First-principles data

- aqueous conversion of [In(C2H3N)(H2O)5]³⁺ (octahedral, singlet, ligand bound by 1 N) to [In(C2H3N)(H2O)6]³⁺ (pentagonal bipyramidal, singlet, ligand bound by 1 N), balanced by liquid water; ligand, in any protonation state: acetonitrile: ωB97M-V/SMD//B3LYP-D4 with no outer waters (remark: not checked against measurements) standard ΔG at 25 °C 18.8 kJ/mol
- aqueous conversion of [Co(NO3)(OH)(H2O)4] (octahedral, quartet, ligand bound by 1 O) to [Co(NO3)(OH)(H2O)3] (octahedral, quartet, ligand bound by 2 O), balanced by liquid water; ligand, in any protonation state: nitrate: r2SCAN-D4/SMD//B3LYP-D4 with no outer waters (remark: not checked against measurements) standard ΔG at 25 °C -6.2 kJ/mol
- aqueous conversion of [TaO(C3H2O4)(OH)2(H2O)]⁻ (distorted octahedral, singlet, ligand bound by 2 carboxyl O) to [Ta(C3H2O4)(OH)4]⁻ (octahedral, singlet, ligand bound by 2 carboxyl O), balanced by liquid water; ligand, in any protonation state: malonate: r2SCAN-D4/SMD//B3LYP-D4 with no outer waters (remark: not checked against measurements) standard ΔG at 25 °C -8.3 kJ/mol
- the aqueous conversion of [Hg(C2H3O2)(H2O)3]⁺ (roughly trigonal bipyramidal, singlet, ligand bound by 2 carboxyl O) to [Hg(C2H3O2)(H2O)4]⁺ (square pyramidal, singlet, ligand bound by 1 carboxyl O), balanced by liquid water; ligand, in any protonation state: acetate: PBE0-D3(BJ)/SMD//B3LYP-D4 with no outer waters (remark: not checked against measurements) standard ΔG at 25 °C 6.2 kJ/mol
- the aqueous conversion of [Cu(CHO2)(H2O)3] (tetrahedral, singlet, ligand bound by 1 carboxyl O) to [Cu(CHO2)(H2O)2] (T-shaped, singlet, ligand bound by 1 carboxyl O), balanced by liquid water; ligand, in any protonation state: formate: ωB97M-V/SMD//B3LYP-D4 with 12 explicit outer waters and a learned potential's vibrations (remark: not checked against measurements; unsure by about 10 kJ/mol) standard ΔG at 25 °C 10.0 kJ/mol
- aqueous conversion of [Mo(OH)5(H2O)]⁻ (distorted octahedral, triplet) to [Mo(OH)5]⁻ (trigonal bipyramidal, triplet), H₂O(l) used to balance the equation: ωB97M-V/SMD//B3LYP-D4 with no outer waters (remark: not checked against measurements) standard ΔG at 25 °C -12.1 kJ/mol
- the aqueous conversion of [Ta(SO4)2(OH)(H2O)3] (dodecahedral, singlet, ligand bound by 4 sulfuryl O) to [Ta(HSO4)(SO4)(OH)2(H2O)2] (pentagonal bipyramidal, singlet, ligand bound by 3 sulfuryl O, protonated at sulfuryl O), balanced by liquid water; ligand, in any protonation state: sulfate: ωB97M-V/SMD//B3LYP-D4 with no outer waters (remark: not checked against measurements) standard ΔG at 25 °C 7.5 kJ/mol
- aqueous conversion of [Sb(H3SiO4)(OH)2(H2O)] (seesaw, singlet, ligand bound by 1 O, protonated at O ×3) to [Sb(H3SiO4)(OH)2] (trigonal pyramidal, singlet, ligand bound by 1 O, protonated at O ×3), balanced by liquid water; ligand, in any protonation state: silicate: PBE0-D3(BJ)/SMD//B3LYP-D4 with no outer waters (remark: not checked against measurements) standard ΔG at 25 °C -10.8 kJ/mol
- the aqueous conversion of [Ni(OH)2(H2O)4]⁺ (octahedral, doublet) to [Ni(OH)2(H2O)3]⁺ (square pyramidal, doublet), balanced by liquid water: r2SCAN-D4/SMD//B3LYP-D4 with no outer waters (remark: not checked against measurements) standard ΔG at 25 °C 18.6 kJ/mol
- aqueous conversion of [Co(C2H8N2)(H2O)4]³⁺ (octahedral, singlet, ligand bound by 2 amine N) to [Co(C2H8N2)(H2O)5]³⁺ (octahedral, quintet, ligand bound by 1 amine N), balanced by liquid water; ligand, in any protonation state: ethylenediamine: LC-ωPBE-D3(BJ)/SMD//B3LYP-D4 with no outer waters (remark: not checked against measurements) standard ΔG at 25 °C 58.7 kJ/mol
- conversion of singlet octahedral [Zn(OH)(H₂O)₅]⁺ to singlet trigonal bipyramidal [Zn(OH)(H₂O)₄]⁺ in aqueous solution, H₂O(l) used to balance the equation: PBE0-D3(BJ)/SMD//B3LYP-D4 with no outer waters (remark: not checked against measurements) standard ΔG at 25 °C -6.0 kJ/mol
- aqueous conversion of [NiF3(H2O)3] (octahedral, doublet) to [NiF3(H2O)3] (octahedral, quartet): r2SCAN-D4/SMD//B3LYP-D4 with no outer waters (remark: not checked against measurements) standard ΔG at 25 °C 23.1 kJ/mol